Crystal	Space group	Case	Theory	Remark	Result
tetragonal Pt₂Si (diplatinum silicide)	I4/mmm	self-supporting film (orientation (112), thickness 0.61 nm), 3-atomic-layer-thick film	PBEsol on rescaled r2SCAN geometries	-	DOS at EF 0.226 states/(eV atom)
F-decorated V_O near the interface between SiO₂ and the polar GaN surfaces	-	1.4 Å deep in a-SiO₂ on N-face GaN (000-1), interface 2	HSE06	one site in one model; this method missed its lab check	isotropic Ga-69 hyperfine coupling constant of the atom with the largest spin density, charge state 0 6456.3 MHz
cubic MgZn₇Se₈	F-43m	Nb substituting for Mg, ordered phase of the alloy	r²SCAN	-	d_min(Nb–Se), q = 0 2.55 angstrom; off-centre displacement of the Nb atom at charge 0 0.31 angstrom
monoclinic-phase HfO₂ (-111), bare, then loaded with HF at 3.1 per square nanometre	-	recoil ejection of HfF from the surface, centre-of-mass kick of 25.49 eV on HfF along the outward normal, anchored by 5 Hf-O bonds, Hf 2.23 Å under the highest atom, 1.31 nm² cell, 0 K, one trajectory, fragment defined as the kicked atoms plus attached ligands, excluding any that came off	r2SCAN molecular dynamics	-	m_sph of the departing fragment at t = 10.3 fs 0.00 μ_B; m_sph of the departing fragment at t = 22.3 fs 0.00 μ_B; m_sph of the departing fragment at t = 32.8 fs 0.00 μ_B; m_sph of the departing fragment at t = 46.3 fs 0.00 μ_B; m_sph of the departing fragment at t = 61.3 fs 0.00 μ_B; m_sph of the departing fragment at t = 77.8 fs 0.00 μ_B
(001) SrTiO₃/SrZrO₃ perovskite SL	-	1/3 layers, relaxed at zero stress, Pc, referred to pseudocubic axes, a ≤ b	r2SCAN+rVV10	not checked against measurements; the cell is polar, so this may be a frozen ferroelectric's response; omits the quantum motion that keeps real SrTiO3 non-polar	ionic dipole moment per unit volume from formal charges 7.3 μC/cm²
bare wurtzite ZnO(10-10)	-	ordered monolayer of the amine C8H19N (R-NH2 → RNH2*, R = octyl), Γ = 2.98 molecules nm⁻², 1/cell	rev-vdW-DF2	this kind of calculation missed its lab check	SAM thickness (uncoated surface's top atom to molecules' top atom, H atoms excluded) 6.8 angstrom
Al at the Σ3 (112)[1-10] coherent twin boundary in bcc W	-	substitutional at W site, 2.71 solute atoms/nm²	PBEsol + Landauer transport	the same calculation in r2SCAN missed its lab check on pure metals' clean boundaries; may not be converged	ΔRA relative to the clean boundary 0.377 fΩ m²; specific resistance 1.34 fΩ m²; electron reflection coefficient R (mean) 55.3 %; areal Landauer conductance 0.4123 ×10¹⁵ S/m²
H-capped diamond(111), each top C atom bonded to exactly one H	-	ordered monolayer of the alkene C14H28 (C-H* + R-CH=CH2 → C-CH2CH2R*, R = dodecyl), Γ = 5.21 molecules nm⁻², 2/cell	rev-vdW-DF2	this kind of calculation missed its lab check	SAM thickness (uncoated surface's top atom to molecules' top atom, H atoms excluded) 17.0 angstrom